formula & case & theory & remark & log₁₀ of the net reaction rate per surface site (s⁻¹) at 150 °C, side reactions ignored & log₁₀ of the net reaction rate per surface site (s⁻¹) at 250 °C, side reactions ignored & log₁₀ of the net reaction rate per surface site (s⁻¹) at 350 °C, side reactions ignored & log₁₀ of the net reaction rate per surface site (s⁻¹) at 450 °C, side reactions ignored \\
\hline
α-cristobalite SiO2(101) with 4.9 Si-H per nm² & reaction Si-H* + SiMe3(NMe2) → Si-SiMe3* + HNMe2 (SiMe3(NMe2) = (dimethylamino)trimethylsilane), 1.63 nm² cell, gas at 10 Pa & transition-state theory on rev-vdW-DF2//r²SCAN+rVV10 & this method missed its lab check on sticking probabilities; with estimated vibrations & -21.0 & -17.5 & -15.1 & -13.4 \\